Y3Se2SF3 (R32); r2SCAN+D3(BJ); E_f -3.3 eV/atom
Hf2VS3Te3 (P3m1), on the lattice of Hf2NbS3Te3; rVV10; magnetic moment per atom 0.1 μB/atom
Ag2GeS2Te (Cmc2_1), [010]–[001] shear strain: +3%; DFT-PBEsol (remark: without LO-TO splitting); maximum zone-center phonon frequency (no LO-TO splitting) 384 1/cm
Rb5AuI4 (I4/mmm); DFT-r2SCAN; electron band mass 0.62 m_0
Au2AgCoIn2 (P-4m2); optB88-vdW (remark: not the ground state; doubtful: it includes the strain energy of another functional's geometry); E_f 0.1 eV/atom
o-hafnium oxide (Pca2_1), -2% (100) biaxial strain; HSE06+BSE; n_BSE(589 nm) 2.249; vs measured: unstrained HfO2 (phase not stated): refractive index = 1.95 (infrared)
ScMnCo4 (F-43m), lattice fixed to that of YMnCo4; SevenNet-0 (machine-learned potential) (remark: without LO-TO splitting); maximum zone-center phonon frequency (no LO-TO splitting) 318 1/cm
K2ScSbS4 (P2/m); DFT-r2SCAN; average distance from S to its 3 nearest neighbors 2.696 Å
ordered Ga1.5Al0.5NSb (R3m); DFT-r2SCAN; mean atomic volume 19 Å^3/atom
HgBiOSe (C2); DFT-r2SCAN; mean atomic volume 23 Å^3/atom
Sc2CS (I-42d); DFT (LDA); mean atomic volume 16 Å^3/atom
WNb2VC4 (Pmm2); LAK; N(E) within ~0.2 eV of E_F 0.702 states/eV per atom